DFT results

crystal, space group, case, functional, result
WHfSi2C4, P3m1, "indium substitutional on silicon (site 1 of 2), 1 in 8", PET-MAD-S 1.6 (machine-learned potential), energy of substitution 2.8 eV
Mo3ReS4Se4, Pmm2, "neutral Se-on-Mo antisite (site 3 of 3), 24-atom cell", HSE06+D3(BJ), DOS within ~0.4 eV of EF 0.255 states/eV per atom